a free-standing (011) film of 8 cation layers cut from polar orthorhombic (Pca21) Hf0.5Zr0.5O2 (polar axis c, Hf and Zr in alternate planes, with 3 H2O taken up on each face and 1 × (H⁺ taken off on the positive face and H⁺ added on the negative face) per 37 Å² cell) was studied in r2SCAN+rVV10 (remark: not checked against measurements), where its mean Bader charge of H2O bound to no cations (at the polarization's negative face) equals 0.00 e and its average Bader charge of H2O coordinated to 1 cation on the negatively polarized surface equals 0.02 e.